Task: estimate the r2SCAN meta-GGA result for trigonal LaScCu2Si2 [P-3m1].
Answer: Bader partial charge averaged over La sites 1.48 e, Bader partial charge averaged over Sc sites 1.58 e, Bader partial charge averaged over Cu sites -0.55 e and Bader partial charge averaged over Si sites -0.98 e

Q: What does r2SCAN meta-GGA give for SrRh2SnP [P4/nmm]?
A: The Bader partial charge averaged over Sr sites is 1.39 e, the Bader partial charge averaged over Rh sites is -0.59 e, the Bader partial charge averaged over Sn sites is 0.21 e and the Bader partial charge averaged over P sites is -0.42 e.

Q: What does r2SCAN meta-GGA give for orthorhombic Y3Al4 [Cmcm]?
A: The Bader partial charge averaged over Y sites is 1.48 e and the Bader partial charge averaged over Al sites is -1.11 e.

Task: estimate the r2SCAN meta-GGA result for tetragonal CaMg30NbO32 [P4/mmm].
Answer: Bader partial charge averaged over Ca sites 1.46 e, Bader partial charge averaged over Mg sites 1.74 e, Bader partial charge averaged over Nb sites 1.41 e and Bader partial charge averaged over O sites -1.72 e

Task: estimate the r2SCAN meta-GGA result for monoclinic ordered Hf0.5Zr0.5PdSn [Pm].
Answer: Bader partial charge averaged over Hf sites 1.72 e, Bader partial charge averaged over Zr sites 1.66 e, Bader partial charge averaged over Pd sites -1.49 e and Bader partial charge averaged over Sn sites -0.20 e

Q: What does r2SCAN meta-GGA give for rhombohedral La4Mg3Al [R-3m]?
A: The Bader partial charge averaged over La sites is 0.77 e, the Bader partial charge averaged over Mg sites is -0.46 e and the Bader partial charge averaged over Al sites is -1.73 e.

Q: What does r2SCAN+rVV10 give for monoclinic Rb2Ce2CdSe6 [C2/m]?
A: The Bader partial charge averaged over Rb sites is 0.81 e, the Bader partial charge averaged over Ce sites is 1.86 e, the Bader partial charge averaged over Cd sites is 0.91 e and the Bader partial charge averaged over Se sites is -1.04 e.

Q: What does r2SCAN meta-GGA give for monoclinic Tl2Ag3(PO4)3 [C2/c]?
A: The Bader partial charge averaged over Tl sites is 1.81 e, the Bader partial charge averaged over Ag sites is 0.75 e, the Bader partial charge averaged over P sites is 3.85 e and the Bader partial charge averaged over O sites is -1.45 e.

Task: estimate the r2SCAN+rVV10 result for monoclinic Tl3ScPu2S6 [C2/m].
Answer: Bader partial charge averaged over Tl sites 0.60 e, Bader partial charge averaged over Sc sites 1.87 e, Bader partial charge averaged over Pu sites 1.80 e and Bader partial charge averaged over S sites -1.21 e

Task: estimate the r2SCAN+U result for HfWO4 [Cmmm].
Answer: Bader partial charge averaged over Hf sites 2.75 e, Bader partial charge averaged over W sites 2.54 e and Bader partial charge averaged over O sites -1.32 e

Q: What does r2SCAN meta-GGA give for tetragonal BaAu3Sn [I4mm]?
A: The Bader partial charge averaged over Ba sites is 1.40 e, the Bader partial charge averaged over Au sites is -0.62 e and the Bader partial charge averaged over Sn sites is 0.46 e.

Task: estimate the r2SCAN meta-GGA result for tetragonal Rh2PdAl3 [P4/mmm].
Answer: Bader partial charge averaged over Rh sites -2.18 e, Bader partial charge averaged over Pd sites -1.64 e and Bader partial charge averaged over Al sites 2.00 e